Calculated properties

- CaCdOS (Pmm2, no. 25): HSE06 mean nearest-neighbor distance dNN(Cd) 2.262 Å
- NpSi3 (P4/mmm, no. 123), neutral silicon vacancy (V_Si) (site 2 of 2), 32-atom cell, Si-rich: LDA (remark: doubtful: it includes the strain energy of another functional's geometry) defect formation energy 2.06 eV
- K3GaH6 (Fm-3m): GW (G0W0 from HSE06) calculated energy band gap 4.21 eV
- Ba2PbNb2O8 (R-3m, no. 166): PBEsol calculated energy band gap 3.23 eV
- Rh2Pt (0001) (P-3m1, no. 164), 6.6 Å film: r²SCAN average nearest-neighbor distance 2.698 Å, slab thickness between the outermost nuclei 4.385 Å, shortest nearest-neighbor distance 2.698 Å
- Ir4Rh4Zn4Al3In (P-42m, no. 111): PBEsol K0 218 GPa
- ZrRh2Cu (Fm-3m, no. 225), neutral zirconium vacancy (V_Zr), 32-atom cell: SOGGA density of states within about 0.4 eV of the Fermi energy 0.779 states/eV per atom
- Y2ScGe2 (1 0 0) (P4/mbm, no. 127), 3.6 Å film: r²SCAN average nearest-neighbor distance 2.764 Å, slab thickness between the outermost nuclei 2.383 Å, shortest nearest-neighbor distance 2.587 Å